DFT results

Cd4ZnTe5 (space group R3m)
functional: G0W0 from r2SCAN (with r2SCAN's spin-orbit coupling added)
computed least direct gap by G0W0 with spin-orbit coupling: 1.52 eV
computed excess of the least direct gap over the band gap by G0W0 with spin-orbit coupling: 0.00 eV

KC4H4O5N2SF·H2O (space group P-1)
functional: G0W0 from r2SCAN
computed least direct gap by G0W0 with spin-orbit coupling: 7.85 eV
computed excess of the least direct gap over the band gap by G0W0 with spin-orbit coupling: 0.02 eV

Ag2HgSnSe2S2 (space group Pc)
functional: G0W0 from r2SCAN (with r2SCAN's spin-orbit coupling added)
computed least direct gap by G0W0 with spin-orbit coupling: 0.57 eV
computed excess of the least direct gap over the band gap by G0W0 with spin-orbit coupling: 0.00 eV

AgInTe2 (space group I-42d)
functional: G0W0 from r2SCAN (with r2SCAN's spin-orbit coupling added)
computed least direct gap by G0W0 with spin-orbit coupling: 0.82 eV
computed excess of the least direct gap over the band gap by G0W0 with spin-orbit coupling: 0.00 eV

Zn2Si2AsP3 (space group C2)
functional: G0W0 from r2SCAN (with r2SCAN's spin-orbit coupling added)
computed least direct gap by G0W0 with spin-orbit coupling: 2.03 eV
computed excess of the least direct gap over the band gap by G0W0 with spin-orbit coupling: 0.00 eV

Ge2TeSe (space group R-3m)
functional: G0W0 from r2SCAN (with r2SCAN's spin-orbit coupling added)
computed least direct gap by G0W0 with spin-orbit coupling: 0.38 eV
computed excess of the least direct gap over the band gap by G0W0 with spin-orbit coupling: 0.02 eV

Zn2Sn2As3P (space group C2)
functional: G0W0 from r2SCAN (with r2SCAN's spin-orbit coupling added)
computed least direct gap by G0W0 with spin-orbit coupling: 0.81 eV
computed excess of the least direct gap over the band gap by G0W0 with spin-orbit coupling: 0.00 eV

BiRuTe (space group P21/c)
functional: G0W0 from r2SCAN (with r2SCAN's spin-orbit coupling added)
computed least direct gap by G0W0 with spin-orbit coupling: 0.82 eV
computed excess of the least direct gap over the band gap by G0W0 with spin-orbit coupling: 0.29 eV

Ba6Y2Al4O15 (space group P2/c)
functional: G0W0 from r2SCAN (with r2SCAN's spin-orbit coupling added)
computed least direct gap by G0W0 with spin-orbit coupling: 6.34 eV
computed excess of the least direct gap over the band gap by G0W0 with spin-orbit coupling: 0.00 eV

POBr2F (phosphoryl dibromide fluoride) (space group P21/c)
functional: G0W0 from r2SCAN (with r2SCAN's spin-orbit coupling added)
computed least direct gap by G0W0 with spin-orbit coupling: 7.68 eV
computed excess of the least direct gap over the band gap by G0W0 with spin-orbit coupling: 0.09 eV

AuAsS (space group Pca21)
functional: G0W0 from r2SCAN (with r2SCAN's spin-orbit coupling added)
computed least direct gap by G0W0 with spin-orbit coupling: 1.01 eV
computed excess of the least direct gap over the band gap by G0W0 with spin-orbit coupling: 0.27 eV

ScGaO3 (space group C2/m)
functional: G0W0 from r2SCAN (with r2SCAN's spin-orbit coupling added)
computed least direct gap by G0W0 with spin-orbit coupling: 6.05 eV
computed excess of the least direct gap over the band gap by G0W0 with spin-orbit coupling: 0.00 eV

Sr6Y2Ga4O15 (space group P2/c)
functional: G0W0 from r2SCAN (with r2SCAN's spin-orbit coupling added)
computed least direct gap by G0W0 with spin-orbit coupling: 6.07 eV
computed excess of the least direct gap over the band gap by G0W0 with spin-orbit coupling: 0.00 eV

Ga2SnGeS6 (space group Fdd2)
functional: G0W0 from r2SCAN (with r2SCAN's spin-orbit coupling added)
computed least direct gap by G0W0 with spin-orbit coupling: 2.56 eV
computed excess of the least direct gap over the band gap by G0W0 with spin-orbit coupling: 0.00 eV

Zr3GeO8 (space group I-42m)
functional: G0W0 from r2SCAN (with r2SCAN's spin-orbit coupling added)
computed least direct gap by G0W0 with spin-orbit coupling: 6.34 eV
computed excess of the least direct gap over the band gap by G0W0 with spin-orbit coupling: 0.19 eV

RbAuTe (space group Pmma)
functional: G0W0 from r2SCAN (with r2SCAN's spin-orbit coupling added)
computed least direct gap by G0W0 with spin-orbit coupling: 2.00 eV
computed excess of the least direct gap over the band gap by G0W0 with spin-orbit coupling: 0.13 eV

P4Se5 (space group Pna21)
functional: G0W0 from r2SCAN (with r2SCAN's spin-orbit coupling added)
computed least direct gap by G0W0 with spin-orbit coupling: 2.83 eV
computed excess of the least direct gap over the band gap by G0W0 with spin-orbit coupling: 0.02 eV

CaV2O6 (calcium metavanadate) (space group C2/m)
functional: G0W0 from r2SCAN
computed least direct gap by G0W0 with spin-orbit coupling: 5.20 eV
computed excess of the least direct gap over the band gap by G0W0 with spin-orbit coupling: 0.06 eV

MgHfO3 (magnesium hafnate) (space group R3c)
functional: G0W0 from r2SCAN (with r2SCAN's spin-orbit coupling added)
computed least direct gap by G0W0 with spin-orbit coupling: 7.64 eV
computed excess of the least direct gap over the band gap by G0W0 with spin-orbit coupling: 0.00 eV

SrLa2O4 (space group Fd-3m)
functional: G0W0 from r2SCAN (with r2SCAN's spin-orbit coupling added)
computed least direct gap by G0W0 with spin-orbit coupling: 5.53 eV
computed excess of the least direct gap over the band gap by G0W0 with spin-orbit coupling: 0.00 eV

Ba2HgTeO6 (space group R-3)
functional: G0W0 from r2SCAN (with r2SCAN's spin-orbit coupling added)
computed least direct gap by G0W0 with spin-orbit coupling: 1.95 eV
computed excess of the least direct gap over the band gap by G0W0 with spin-orbit coupling: 0.00 eV

Ga4Al2O9 (space group P-3c1)
functional: G0W0 from r2SCAN (with r2SCAN's spin-orbit coupling added)
computed least direct gap by G0W0 with spin-orbit coupling: 6.59 eV
computed excess of the least direct gap over the band gap by G0W0 with spin-orbit coupling: 0.16 eV

Zn3Al2Te6 (space group R3)
functional: G0W0 from r2SCAN (with r2SCAN's spin-orbit coupling added)
computed least direct gap by G0W0 with spin-orbit coupling: 2.73 eV
computed excess of the least direct gap over the band gap by G0W0 with spin-orbit coupling: 0.04 eV

ZnBeTe2 (space group I-42d)
functional: G0W0 from r2SCAN (with r2SCAN's spin-orbit coupling added)
computed least direct gap by G0W0 with spin-orbit coupling: 2.95 eV
computed excess of the least direct gap over the band gap by G0W0 with spin-orbit coupling: 0.06 eV

Ga2SnSiS6 (space group Fdd2)
functional: G0W0 from r2SCAN (with r2SCAN's spin-orbit coupling added)
computed least direct gap by G0W0 with spin-orbit coupling: 2.85 eV
computed excess of the least direct gap over the band gap by G0W0 with spin-orbit coupling: 0.00 eV

β-GaO(OH) (space group Pmn21)
functional: G0W0 from r2SCAN (with r2SCAN's spin-orbit coupling added)
computed least direct gap by G0W0 with spin-orbit coupling: 5.96 eV
computed excess of the least direct gap over the band gap by G0W0 with spin-orbit coupling: 0.00 eV

NaLiZnTe2 (space group P3m1)
functional: G0W0 from r2SCAN (with r2SCAN's spin-orbit coupling added)
computed least direct gap by G0W0 with spin-orbit coupling: 2.18 eV
computed excess of the least direct gap over the band gap by G0W0 with spin-orbit coupling: 0.00 eV

Ga8O5(BO4)(BO3)3 (space group Cm)
functional: G0W0 from r2SCAN (with r2SCAN's spin-orbit coupling added)
computed least direct gap by G0W0 with spin-orbit coupling: 6.00 eV
computed excess of the least direct gap over the band gap by G0W0 with spin-orbit coupling: 0.02 eV

CaFe2O4-type BaLa2O4
functional: G0W0 from r2SCAN (with r2SCAN's spin-orbit coupling added)
computed least direct gap by G0W0 with spin-orbit coupling: 5.11 eV
computed excess of the least direct gap over the band gap by G0W0 with spin-orbit coupling: 0.09 eV

hexagonal zinc telluride (space group P63mc)
functional: G0W0 from r2SCAN (with r2SCAN's spin-orbit coupling added)
computed least direct gap by G0W0 with spin-orbit coupling: 2.34 eV
computed excess of the least direct gap over the band gap by G0W0 with spin-orbit coupling: 0.00 eV

As2S5 (space group Fdd2)
functional: G0W0 from r2SCAN (with r2SCAN's spin-orbit coupling added)
computed least direct gap by G0W0 with spin-orbit coupling: 3.58 eV
computed excess of the least direct gap over the band gap by G0W0 with spin-orbit coupling: 0.12 eV

BaCaBiSbO6 (space group P222)
functional: G0W0 from r2SCAN (with r2SCAN's spin-orbit coupling added)
computed least direct gap by G0W0 with spin-orbit coupling: 3.86 eV
computed excess of the least direct gap over the band gap by G0W0 with spin-orbit coupling: 0.56 eV